We ran r²SCAN+rVV10 on TiSnPtS6 (space group P3m1) (-0.8% biaxial strain in the (0001) plane) and found that its cell parameter a is 3.518 Å, its unit cell dimension c is 17.09 Å, its calculated density is 5.023 g/cm3, its mean NN distance is 2.454 Å, its shortest S nearest-neighbour distance is 2.383 Å and its longest S bond length in the first coordination shell is 2.534 Å.